Calculated properties

PBEsol+DMFT run on tetragonal dimanganese arsenide (Mn2As) (P4/nmm), +3% uniaxial strain along [100] finished: largest persistent d-electron local moment in the paramagnet = 3.694 μ_B, maximum instantaneous local moment of a d shell = 3.815 μ_B